{"compound": "Ru6Nb2TaTi3", "space_group": "P-3m1, trigonal", "method": "SevenNet-l3i5 (machine-learned potential)", "remark": "without LO-TO splitting", "highest Γ-point phonon frequency [cm^-1]": 159}
{"compound": "TiCoSi", "space_group": "P-62m", "system": "Au substituting for Si (next to 6 Co and 3 Ti), 1 in 9", "method": "DFT-HSE06", "electronic DOS in a window of about ±0.4 eV centered on the Fermi energy [states/eV per atom]": 0.349}
{"compound": "MnB2TiO6", "space_group": "R-3, rhombohedral", "system": "neutral Ti vacancy (V_Ti), 40 atoms per supercell, pure elements as reference", "method": "BEEF-vdW", "remark": "doubtful: it includes the strain energy of another functional's geometry", "formation energy E_f [eV]": 8.28}
{"compound": "Ni4GdAs2(001) surface", "space_group": "P4_2/mnm, tetragonal", "system": "9.3 Å thick film", "method": "DFT-PBEsol", "magnetic moment [μB per atom]": 1.01}
{"compound": "Ga2Te3", "space_group": "I4_1md, tetragonal", "system": "As dopant on a Te site (As_Te) (2-fold site), 1 of 18 replaced", "method": "DFT-HSE06", "unit-cell parameter a [Å]": 7.727, "c-axis lattice parameter [Å]": 12.04, "average nearest-neighbor distance at the 2-coordinate dopant site [Å]": 2.460, "relative change in volume per atom [%]": -0.453}
{"compound": "Ti3Pt2NiSi3", "space_group": "P3m1", "system": "(11-20) surface, 8.1 Å film", "method": "DFT-HSE06", "calculated Eg [eV]": 0.41}
{"compound": "Al2Rh3Fe", "space_group": "P4/mmm, tetragonal", "system": "Mn dopant on a Fe site (Mn_Fe), 1 of 4 replaced", "method": "DFT-HSE06", "electronic DOS in a window of about ±0.4 eV centered on the Fermi energy [states/eV per atom]": 0.168, "degree of spin polarisation around EF [%]": -2.68, "cell spin magnetic moment [μB]": 19.19, "largest on-site spin moment [μB]": 4.262}
{"compound": "Cs2Y2S3Te", "space_group": "P3m1", "system": "(11-20) surface, 8.3 Å film", "method": "HISS+SOC", "calculated Eg^dir [eV]": 3.023}